We ran r2SCAN-D4/SMD//B3LYP-D4 on the aqueous reaction H3PO4 + Y(OH)2(OSi(OH)3)(H2O) → Y(OH)2(OP(O)(OH)2)(H2O) + Si(OH)4 (undissociated species, c = 1 mol/L, pure H2O as implicit solvent only) (remark: checked against only a few measurements) and found that its ΔG of reaction (25 °C) is -51.4 kJ/mol.

We ran DLPNO-CCSD(T)/CBS//B3LYP-D4 plus ωB97M-V/SMD solvation on the aqueous reaction H3PO4 + Al(OH)2(OAlF(OH)(H2O))(H2O) → P(O)(OH)2(OAlF(OH)(H2O)) + Al(OH)3(H2O) (undissociated species, c = 1 mol/L, pure H2O as implicit solvent only) (remark: checked against only a few measurements) and found that its ΔG of reaction (25 °C) is -2.4 kJ/mol.

We ran LC-ωPBE-D3(BJ)/SMD//B3LYP-D4 on the aqueous reaction with reactants HF and GeHF₂(SiH₃) and products GeF₃(SiH₃) and H₂ (undissociated species, c = 1 mol/L, pure H2O as implicit solvent only) (remark: checked against only a few measurements; the continuum hydrates HF too weakly) and found that its ΔG of reaction (25 °C) is -36.8 kJ/mol.

When the aqueous reaction SiF3(CH3) + H2O → CH4 + SiF3(OH) (undissociated molecules at 1 mol/L in pure water, no explicit solvent) is calculated with ωB97M-V/C-PCM//B3LYP-D4 (remark: checked against only a few measurements), the ΔG of reaction (25 °C) is -90.8 kJ/mol.

When the aqueous reaction Si(CH3)(OSiH3)3 + HF → CH4 + SiF(OSiH3)3 (undissociated molecules at 1 mol/L in pure water, no explicit solvent) is calculated with ωB97M-V/C-PCM//B3LYP-D4 (remark: checked against only a few measurements), the ΔG of reaction (25 °C) is -133.4 kJ/mol.

We ran ωB97M-V/C-PCM//B3LYP-D4 on the aqueous reaction HF + GeH2(GeH3)2 → GeH2F(GeH3) + GeH4 (undissociated molecules at 1 mol/L in pure water, no explicit solvent) (remark: checked against only a few measurements) and found that its ΔG of reaction (25 °C) is -20.6 kJ/mol.

When the aqueous reaction CH3C(O)OOH + SiH(SiH3)3 → CH3COOH + Si(OH)(SiH3)3 (undissociated molecules at 1 mol/L in pure water, no explicit solvent) is calculated with r2SCAN-D4/SMD//B3LYP-D4 (remark: checked against only a few measurements), the ΔG of reaction (25 °C) is -381.6 kJ/mol.

When the aqueous reaction with reactants H₂O and Ge(SiH₃)(OSiH₃)₃ and products Ge(OH)(OSiH₃)₃ and SiH₄ (undissociated species, c = 1 mol/L, pure H2O as implicit solvent only) is calculated with ωB97M-V/C-PCM//B3LYP-D4 (remark: checked against only a few measurements), the ΔG of reaction (25 °C) is -25.8 kJ/mol.

When the aqueous reaction with reactants H₂O and GeH(OH)(GeH₃)₂ and products GeH₄ and GeH(OH)₂(GeH₃) (undissociated species, c = 1 mol/L, pure H2O as implicit solvent only) is calculated with ωB97M-V/C-PCM//B3LYP-D4 (remark: checked against only a few measurements), the ΔG of reaction (25 °C) is -18.7 kJ/mol.

We ran r2SCAN-D4/SMD//B3LYP-D4 on the aqueous reaction HF + H16OSi10 (SMILES O[SiH]1[SiH]2[SiH2][SiH]3[SiH2][SiH]([SiH2]2)[SiH2][SiH]1[SiH2]3) → H15FOSi10 (SMILES O[Si]1(F)[SiH]2[SiH2][SiH]3[SiH2][SiH]([SiH2]2)[SiH2][SiH]1[SiH2]3) + H2 (undissociated molecules at 1 mol/L in pure water, no explicit solvent) (remark: checked against only a few measurements; the continuum hydrates HF too weakly) and found that its ΔG of reaction (25 °C) is -112.7 kJ/mol.

When the aqueous reaction SiF(OSiH3)3 + H2O → SiH3(OH) + SiF(OH)(OSiH3)2 (undissociated molecules at 1 mol/L in pure water, no explicit solvent) is calculated with DLPNO-CCSD(T)/CBS//B3LYP-D4 plus ωB97M-V/SMD solvation (remark: checked against only a few measurements), the ΔG of reaction (25 °C) is 7.5 kJ/mol.

We ran r2SCAN-D4/SMD//B3LYP-D4 on the aqueous reaction HF + SiH(SiH3)2(SiH2OH) → SiH2F(OH) + SiH2(SiH3)2 (undissociated molecules at 1 mol/L in pure water, no explicit solvent) (remark: checked against only a few measurements; the continuum hydrates HF too weakly) and found that its ΔG of reaction (25 °C) is -137.2 kJ/mol.

We ran PBE0-D3(BJ)/SMD//B3LYP-D4 on the aqueous reaction with reactants CH₃C(O)OOH and SiH₃(GeH₃) and products CH₃COOH and GeH₂(OH)(SiH₃) (undissociated species, c = 1 mol/L, pure H2O as implicit solvent only) (remark: checked against only a few measurements) and found that its ΔG of reaction (25 °C) is -347.1 kJ/mol.

We ran ωB97M-V/C-PCM//B3LYP-D4 on the aqueous reaction with reactants SiF(CH₃)₂(OSiH₃) and HF and products SiF₂(CH₃)₂ and SiH₃(OH) (undissociated species, c = 1 mol/L, pure H2O as implicit solvent only) (remark: checked against only a few measurements) and found that its ΔG of reaction (25 °C) is -28.3 kJ/mol.

When the reaction between HCl and Y(OH)₂(OSi(OH)₃)(H₂O) in water yielding Si(OH)₄ and YCl(OH)₂(H₂O) (undissociated species, c = 1 mol/L, pure H2O as implicit solvent only) is calculated with ωB97M-V/SMD//B3LYP-D4 (remark: checked against only a few measurements), the ΔG of reaction (25 °C) is -60.7 kJ/mol and the ΔE_elec of reaction is -45.0 kJ/mol.

We ran ωB97M-V/C-PCM//B3LYP-D4 on the aqueous reaction HOOCCOOH + Hf(OH)3(OHf(OH)3) → Hf(OH)3(OC(O)(C(O)(OH))) + Hf(OH)4 (undissociated molecules at 1 mol/L in pure water, no explicit solvent) (remark: checked against only a few measurements) and found that its ΔG of reaction (25 °C) is 10.7 kJ/mol.